Simulation summary

Compound, System, Theory, Remark, "log₁₀ of the uptake selectivity ratio, TiN(100) over Al2O3, at 150 °C", "log₁₀ of the uptake selectivity ratio, TiN(100) over Al2O3, at 250 °C", "log₁₀ of the uptake selectivity ratio, TiN(100) over Al2O3, at 350 °C"
bare TiN(100) versus amorphous Al2O3 with 7.2 OH per nm², "initial uptake of Mo(C6H6)2 after the inhibitor acetic acid (100 Pa; a layer with a one-molecule gap in each cell wherever it stays), precursor at 10 Pa", transition-state theory on r2SCAN+rVV10 (no better than guessing on published processes), "this method missed its lab check on sticking probabilities; first steps on ideal surfaces, not a film's selectivity; one patch of a glass that a learned potential made; the slab has a lower form; this approach missed its lab check on selectivity; uptake on Al2O3 is rough; uptake on TiN(100) is rough", -8.5, -6.7, -5.8